crystal  symmetry  case  theory  remark  volume change per Ca atom relative to the pure host [Å^3]
wolfram (W)  Im-3m  ordered alloy formed by replacing 1 out of every 16 W atoms with Ca, W15Ca (Pm-3m), neutral cell  r2SCAN  good to about 1 Å³  4.6